Simulation summary

[r2SCAN] Zr3Ti3NiSb2 (#157): a-axis lattice constant = 7.402 angstrom, lattice parameter c = 3.683 angstrom
[r2SCAN] Ti3Ga2O (P4132), Al substituting for Ga, 1 in 8: a-axis lattice constant = 6.829 angstrom, mean distance between the dopant and its 12 nearest neighbours = 2.770 angstrom, volume change per atom = 0.267 %
[r2SCAN] BaCaMgAu2 (#119), point defect Ag_Mg, 1 out of 5: a-axis lattice constant = 4.587 angstrom, lattice parameter c = 13.22 angstrom, mean distance between the dopant and its 8 nearest neighbours = 3.111 angstrom, volume change per atom = -0.765 %
[r2SCAN] Hg7Se2Te5 (#1), vanadium at the mercury position (site 5 of 7), 1 out of 14: a-axis lattice constant = 4.596 angstrom, b lattice parameter = 7.877 angstrom, lattice parameter c = 13.52 angstrom, mean distance between the dopant and its 4 nearest neighbours = 2.623 angstrom, volume change per atom = -1.242 %
[r2SCAN] BaRh2SnAs (#107), point defect Sb_As, 1 out of 5: a-axis lattice constant = 4.201 angstrom, lattice parameter c = 13.46 angstrom, mean distance between the dopant and its 4 nearest neighbours = 2.572 angstrom, volume change per atom = 1.396 %
[HSE06] K3F2Br (#71), point defect S_Br, 1 out of 5: a-axis lattice constant = 4.280 angstrom, b lattice parameter = 5.305 angstrom, lattice parameter c = 13.64 angstrom, mean distance between the dopant and its 8 nearest neighbours = 3.440 angstrom, volume change per atom = -0.430 %
[r2SCAN] Ti2Mo (#139), point defect Hf_Ti, 1 out of 18: a-axis lattice constant = 3.222 angstrom, lattice parameter c = 9.613 angstrom, mean distance between the dopant and its 14 nearest neighbours = 3.017 angstrom, volume change per atom = 1.242 %
[r2SCAN] Sr2Ca2Bi2S (#139): a-axis lattice constant = 5.226 angstrom, lattice parameter c = 17.43 angstrom, density = 4.921 g/cm³, mean distance to the closest neighbouring atom = 2.954 angstrom, shortest nearest-neighbor distance = 2.613 angstrom